First-principles data

crystal	space group	case	method	remark	mean electron mass [electron masses]	expt.
GeCl4	I-42m	at 6 GPa	LDA	doubtful	0.55	-
TiRuAl2	F-43m	+0.75% biaxial strain in the (111) plane	MVS	doubtful	0.49	-
Cs2SnCl2At2	I4/mmm	at p = 2 GPa	mTASK	-	0.28	-
ordered W0.75Mo0.25O3	I4mm	at p = 3 GPa	r²SCAN	doubtful	0.27	-
monoclinic GaTe	C2/m	-	rev-vdW-DF2	-	0.12	-
Zr4Te3SeH4I4	R3m	-	SCAN+rVV10	-	0.71	-
C10H34N4Rb2O22P4	P-1	-	HSE06+D3	doubtful	5.31	-
C12H16NiO2Se8	P-1	on the lattice of C12H16NiO2S8	r²SCAN+D3(BJ)	-	1.56	-
CI4	I-42m	-	HSE06+D3	-	0.87	-
ordered ScIn0.5Ga0.5O3	R3	uniaxial strain ε = +0.75% along [11-20]	GGA-PBEsol	-	0.42	-
Y2H2BrI3	P-3m1	P-3m1 ordering, 20% unlike pairs	r²SCAN+D3(BJ)	-	0.89	-
21R-SiC	R3m	at 4 GPa	GGA-PBEsol	-	0.50	SiC (α, P63mc) at ambient pressure: electron mass = 0.6 m_e (averaged effective mass)
In3Al4As4P3	R3m	-	r²SCAN	-	0.36	-
YAuO2	P63/mmc	uniaxial strain ε = -1.5% along [11-20]	GGA-PBEsol	-	0.45	-
MgCd3Zn2S6	P3m1	-3% biaxial strain in the (11-20) plane, other dimensions held	r²SCAN	-	0.22	-
C2H12N12O4	C2/c	at p = 2 GPa	LDA	-	7.85	-